Compound  Space group  Case  Functional  Minimum Mn–Se interatomic distance in charge state 0 [Å]  Δr(Mn) from the lattice site, q = 0 [Å]
wurtzite CdSe  P63mc  Mn on Cd's site  DD-RSH-CAM  2.59  0.01